Calculated properties

According to LC-ωPBE-D3(BJ)/SMD//B3LYP-D4, aqueous Si-O scission with F⁻ as the etching species (SiF$_{3}$-OSi(OH)$_{3}$ cluster for SiO$_{2}$) (extra explicit waters: 2, etchant: 1 M, mechanism: associative) (remark: this method missed its lab check) has a Gibbs energy of the product complex relative to the separated reactants (25 °C) of -40.5 kJ/mol.
According to PBE0-D3(BJ)/SMD//B3LYP-D4, the rupture of the Sn–N bond of SnF$_{3}$-NHSn(OH)$_{3}$ (a molecular model of the oxidised surface of tin nitride) by the HF$_{2}$⁻ anion in water (1 M etchant, 3 more waters treated explicitly, bond from the metal to the incoming group forms first) (remark: this method missed its lab check; includes the metal's uptake of water; the metal may hold too few waters; forms with a further bridge, which can be much lower, were left out) has a Gibbs energy of the product complex relative to the separated reactants (25 °C) of -226.8 kJ/mol.
According to LC-ωPBE-D3(BJ)/SMD//B3LYP-D4, the aqueous cleavage of the Al-As bond of AlCl2(H2O)-AsH2 (a cluster model of AlAs) by H3PO4 (3 further explicit waters, etchant at 1 mol/L, a path on which the metal first binds the new group) (remark: this method missed its lab check; includes the metal's uptake of water; the metal may hold too few waters) has a Gibbs energy of the product complex relative to the separated reactants (25 °C) of -111.9 kJ/mol.
According to ωB97M-V/SMD//B3LYP-D4, the aqueous cleavage of the Si-Si bond of Si(SiH3)2F-SiH3 (a cluster model of silicon) by NH2O⁻ (3 further explicit waters, etchant at 1 mol/L, associative path) (remark: this method missed its lab check) has a Gibbs energy of the product complex relative to the separated reactants (25 °C) of -130.2 kJ/mol.
At the ωB97M-V/C-PCM//B3LYP-D4 level, the aqueous cleavage of the Si-Si bond of SiH(OH)-Si on an edge of a ten-atom cage cut from silicon and capped with H, as on a (100) face (a cluster model of silicon) by NH2O⁻ (3 further explicit waters, etchant at 1 mol/L, associative path) (remark: this method missed its lab check) shows a Gibbs energy of the product complex relative to the separated reactants (25 °C) of -87.5 kJ/mol.
According to ωB97M-V/SMD//B3LYP-D4, the aqueous cleavage of the Si-O bond of Si(OSi(OH)3)2(OH)-OSi(OH)3 (a cluster model of SiO2) by H3PO4 (extra explicit waters: 3, etchant: 1 M, mechanism: associative) (remark: this method missed its lab check) has a Gibbs energy of the product complex relative to the separated reactants (25 °C) of 23.6 kJ/mol.
At the r2SCAN-D4/SMD//B3LYP-D4 level, the aqueous cleavage of the Si-O bond of SiF3-OSi(OH)3 (a cluster model of SiO2) by water (no further explicit waters, etchant at 1 mol/L, associative path) (remark: this method missed its lab check) shows a Gibbs energy of the product complex relative to the separated reactants (25 °C) of 16.9 kJ/mol.
According to PBE0-D3(BJ)/SMD//B3LYP-D4, aqueous-phase scission of the vanadium–oxygen bond in VO(OH)$_{2}$-OVO(OH)$_{2}$ (a molecular model for V$_{2}$O$_{5}$) by the OH⁻ ion (3 extra explicit H2O, [etchant] = 1 M, hydrolysis pathway) (remark: this method missed its lab check; includes the metal's uptake of water; the metal may hold too few waters; forms with a further bridge, which can be much lower, were left out) has a Gibbs energy of the product complex relative to the separated reactants (25 °C) of -50.1 kJ/mol.
At the PBE0-D3(BJ)/SMD//B3LYP-D4 level, the aqueous cleavage of the Si-P bond of SiF3-PH2 (a cluster model of phosphorus-doped silicon) by HF2⁻ (3 further explicit waters, etchant at 1 mol/L, associative path) (remark: this method missed its lab check) shows a Gibbs energy of the product complex relative to the separated reactants (25 °C) of -101.8 kJ/mol.
At the ωB97M-V/SMD//B3LYP-D4 level, aqueous-phase scission of the silicon–germanium bond in SiH$_{2}$(GeH$_{3}$)-GeH$_{3}$ (a molecular model for SiGe) by the OH⁻ ion (no added explicit waters, c(etchant) = 1 mol dm⁻³, via an associative pathway) (remark: this method missed its lab check; with so few waters the separated reactants lie too high, so the etchant seems too reactive) shows a Gibbs energy of the product complex relative to the separated reactants (25 °C) of -79.5 kJ/mol.
According to LC-ωPBE-D3(BJ)/SMD//B3LYP-D4, the aqueous cleavage of the Y-O bond of Y(OH)2(H2O)-OY(OH)2(H2O) (a cluster model of Y2O3) by HF2⁻ (3 further explicit waters, etchant at 1 mol/L, a path on which the metal first binds the new group) (remark: this method missed its lab check; includes the metal's uptake of water; the metal may hold too few waters; forms with a further bridge, which can be much lower, were left out) has a Gibbs energy of the product complex relative to the separated reactants (25 °C) of -99.7 kJ/mol.
According to ωB97M-V/C-PCM//B3LYP-D4, Si–Si bond rupture in aqueous medium with HF as the etching species (silicon represented by the cluster Si(SiH$_{3}$)F$_{2}$–SiH$_{3}$) (extra explicit waters: 3, etchant: 1 M, mechanism: associative) (remark: this method missed its lab check) has a Gibbs energy of the product complex relative to the separated reactants (25 °C) of -93.9 kJ/mol.
According to r2SCAN-D4/SMD//B3LYP-D4, the aqueous scission of the Si-C bond in Si(OH)F$_{2}$-CH$_{2}$SiH$_{3}$, modelling SiC or SiCO, by a pair of HF molecules (explicit solvation by 3 extra waters, 1 molar etchant in preassociated form, associative channel) (remark: this method missed its lab check) has a Gibbs energy of the product complex relative to the separated reactants (25 °C) of -92.9 kJ/mol.
According to LC-ωPBE-D3(BJ)/SMD//B3LYP-D4, the aqueous cleavage of the Ti-O bond of Ti(OH)3-OSi(OH)3 (a cluster model of a silicate of Ti) by HF (3 further explicit waters, etchant at 1 mol/L, a path on which the metal first binds the new group) (remark: this method missed its lab check; includes the metal's uptake of water; the metal may hold too few waters; forms with a further bridge, which can be much lower, were left out) has a Gibbs energy of the product complex relative to the separated reactants (25 °C) of -8.5 kJ/mol.
According to ωB97M-V/SMD//B3LYP-D4, aqueous-phase scission of the gallium–antimony bond in Ga(OH)$_{2}$(H$_{2}$O)-SbH$_{2}$ (a molecular model for GaSb) by HBr (pathway with the new ligand coordinating to the metal first, 3 additional explicit waters, preformed etchant complex at 1 mol/L) (remark: this method missed its lab check; includes the metal's uptake of water; the metal may hold too few waters) has a Gibbs energy of the product complex relative to the separated reactants (25 °C) of -22.8 kJ/mol.
According to PBE0-D3(BJ)/SMD//B3LYP-D4, the breaking of the Ti-O bond by HF(aq) in titanium silicate modeled as the cluster Ti(OSiH$_{3}$)$_{2}$(OH)-OSiH$_{3}$ (1 M etchant, 3 more waters treated explicitly, bond from the metal to the incoming group forms first) (remark: this method missed its lab check; includes the metal's uptake of water; the metal may hold too few waters; forms with a further bridge, which can be much lower, were left out) has a Gibbs energy of the product complex relative to the separated reactants (25 °C) of 6.1 kJ/mol.